{"compound": "periclase (magnesium oxide)", "system": "titanium-for-magnesium substitution, charge +1, spin 1/2, about D4h symmetry, nucleus: Mg with 6 O at 2.08 to 2.13 Å, 3.0 Å from the atom with the most spin, mean of 4 alike", "method": "DD-PBE0 on HSE06 geometries", "remark": "the isotropic part lacks core polarization", "A_iso(²⁵Mg) [MHz]": -0.42, "b(²⁵Mg) = (A∥ − a)/2 [MHz]": -0.16}